| Crystal | Symmetry | Case | Method | Specific surface energy [J/m2] |
|---|---|---|---|---|
| Pt2GeSi | Pmn21 | (100) surface, 3.6 Å film | PET-OMAD-S (machine-learned potential) | 1.2 |